[r²SCAN] FeNaAs (P4/nmm): relative energy of the MgAgAs-type (half-Heusler) polymorph = 428 meV atom⁻¹
[r²SCAN] CaNaSb (Pnma): relative energy of the MgAgAs-type (half-Heusler) polymorph = 6 meV atom⁻¹